{"compound": "Ru", "space_group": "P63/mmc", "system": "in tension along [2-1-13], other stresses relaxed", "method": "DFT (r2SCAN)", "ε_trans (⊥ load, ⊥ [01-10]) at ε_axial = +1% [%]": -0.3, "ε_trans (⊥ load, ⊥ [01-10]) at ε_axial = +2.5% [%]": -0.7, "ε_trans (⊥ load, ⊥ [01-10]) at ε_axial = +5% [%]": -1.4}
{"compound": "carborundum", "space_group": "P6_3mc", "system": "polytype 6H, tensile axis [2-1-10], other σij = 0", "method": "DFT (r2SCAN)", "ε_trans (⊥ load, ⊥ [0001]) at ε_axial = +1% [%]": -0.2, "ε_trans (⊥ load, ⊥ [0001]) at ε_axial = +2.5% [%]": -0.5, "ε_trans (⊥ load, ⊥ [0001]) at ε_axial = +5% [%]": -1.0, "ε_trans (⊥ load, ⊥ [0001]) at ε_axial = +7.5% [%]": -1.5, "ε_trans (⊥ load, ⊥ [0001]) at ε_axial = +10% [%]": -2.1, "ε_trans (⊥ load, ⊥ [0001]) at ε_axial = +12.5% [%]": -2.7}
{"compound": "tungsten monocarbide", "space_group": "P-6m2", "system": "WC prototype, tensile loading in the [2-1-10] direction at fixed hydrostatic pressure P = 4 GPa, other stresses relaxed, stress and strain referenced to equilibrium at P", "method": "DFT (r2SCAN)", "ε_trans (⊥ load, ⊥ [0001]) at ε_axial = +15% [%]": -4.7, "ε_trans (⊥ load, ⊥ [0001]) at ε_axial = +17.5% [%]": -5.5, "ε_trans (⊥ load, ⊥ [0001]) at ε_axial = +20% [%]": -6.4, "ε_trans (⊥ load, ⊥ [0001]) at ε_axial = +22.5% [%]": -7.5, "ε_trans (⊥ load, ⊥ [0001]) at ε_axial = +25% [%]": -8.8, "ε_trans (⊥ load, ⊥ [0001]) at ε_axial = +27.5% [%]": -10.2}
{"compound": "CdTe", "space_group": "F-43m", "system": "in compression along [100], other stresses relaxed", "method": "DFT (r2SCAN)", "transverse strain along [010] at 12% compressive strain [%]": 5.1, "transverse strain along [010] at 14% compressive strain [%]": 6.0, "transverse strain along [010] at 16% compressive strain [%]": 6.9, "transverse strain along [010] at 18% compressive strain [%]": 7.8, "transverse strain along [010] at 20% compressive strain [%]": 8.6, "transverse strain along [010] at 22% compressive strain [%]": 9.5}